The (010) surface plane of AgCuGeSe3 (Cc) (12.1 Å film) was studied in DFT (r2SCAN), where its mean NN distance equals 2.396 Å, its film thickness (nucleus to nucleus) equals 10.95 Å and its shortest interatomic distance d_min equals 2.314 Å.

Tellurium incorporated on the bismuth sublattice (next to 4 Bi and 4 La) in LaGaBi2 (P6/mmm) (1 in 24) was studied in DFT (PBEsol), where its substitution energy equals -0.65 eV.

Mg substituting for In (site 1 of 3) in Pt3In2 (P63/mmc) (1 in 16) was studied in DFT (r2SCAN), where its lattice parameter a equals 5.604 Å, its unit-cell edge length c equals 13.80 Å, its ⟨d⟩ from the doped site to its 6 NNs equals 2.698 Å and its volume change per atom equals -0.502 %.

Within DFT (r2SCAN), the (010) surface of KSr2RuO5 (Immm) (12.2 Å film) (remark: not the ground state) is found to have a net magnetic moment μ of 0.32 Bohr magnetons per atom.

Within DFT (r2SCAN), the (11-20) surface of Cr2ZnC (R-3m) (4.2 Å film) is found to have a net magnetic moment μ of 1.58 Bohr magnetons per atom.

Within DFT (r2SCAN), the (110) surface plane of Ta2MnFe (Fm-3m) (4.3 Å film) is found to have an E_vac − E_F of 4.58 eV.

Within SevenNet-l3i5 (machine-learned potential), Cr2Hf2C3 (R3m) (remark: doubtful: it relaxed to a cell whose proportions differ from the given one's by over 8%) is found to have a bulk modulus B of 226 GPa.

Within DFT (PBEsol), Co2AuCu3Sn6 (P312) is found to have a computed band gap of 0.00 eV.

Tin incorporated on the indium sublattice (site 4 of 8) in In4TeSe2S (Pm) (1 in 16) was studied in rVV10 (remark: doubtful: the moment doesn't fit the electron count, so bands are partly filled on this k-mesh), where its net spin magnetisation per cell equals 0.629 μB and its largest local spin magnetic moment μ_spin equals 0.073 μB.

Within HISS, a (11-20) film of Zr3O (about 11 Å thick, with Ti for the outermost Zr) is found to have a computed band gap of 0.00 eV.

Within MEAM (force field), Fe2CoNi4 (R3m) (remark: without LO-TO splitting) is found to have a highest Γ-point phonon frequency of 298 cm⁻¹.

The (11-20) surface plane of Cs5AuAs2 (R-3m) (6.1 Å film) was studied in HSE12, where its computed band gap equals 0.43 eV.

Within DFT (r2SCAN), the (010) surface plane of InAlN2 (Pna21) (16.6 Å film) is found to have a specific surface energy of 1.96 J/m^2.

Within RPA@r2SCAN, TaNb (R-3m) is found to have an E_f of 0.13 eV atom⁻¹.

Sn2Pb2HgSe5 (Cm) was studied in DFT (r2SCAN), where its mass density equals 7.435 g cm⁻³, its b equals 4.240 Å, its unit-cell edge length c equals 10.38 Å and its average bond length from Pb to its 6 closest atoms equals 3.079 Å.

The neutral oxygen vacancy (2-fold site) in RbNaTa2O6 (P4/mmm) (30-atom cell) was studied in DFT (r2SCAN) (remark: doubtful: the moment doesn't fit the electron count, so bands are partly filled on this k-mesh), where its net spin magnetisation per cell equals 1.117 μB and its largest local spin magnetic moment μ_spin equals 0.171 μB.

Within PET-OMat-S (machine-learned potential), BaMnRhP2 (F222) is found to have a cell volume per atom of 19.6 Å^3/atom.

Within PET-MAD-S 1.6 (machine-learned potential), the (100) surface of ScGa (Cmcm) (4.0 Å film) is found to have a specific surface energy of 1.62 J/m^2.

Within DFT (r2SCAN), the (010) surface plane of Pb2Cd2S3Te (Cm) (10.2 Å film) is found to have an electron affinity of 3.75 eV.

Neutral antisite copper on the antimony sublattice (site 3 of 3) in Sr2AgCu3Sb4 (P-4m2) (40-atom cell) was studied in HSE03, where its N(E) within ~0.4 eV of E_F equals 0.246 states/eV per atom.

Within MS1, titanium incorporated on the tantalum sublattice in TaVAl6 (P4/mmm) (1 in 4) is found to have a N(E) within ~0.4 eV of E_F of 0.256 states/eV per atom.

Within DFT (r2SCAN), the (100) surface plane of BaCoO3 (Cmcm) (11.4 Å film) is found to have a valence band maximum below the vacuum level of 4.42 eV.

Within PET-OMat-S (machine-learned potential), rock-salt ThC (Fm-3m) is found to have a cell volume per atom of 19.2 Å^3/atom.

Within DFT (r2SCAN), the neutral scandium vacancy (site 3 of 5) in Sc7AlN8 (P2/m) (32-atom cell) is found to have an average outward displacement of the defect's nearest neighbors of 0.079 Å and a maximum displacement of a host atom from its unrelaxed position of 0.098 Å.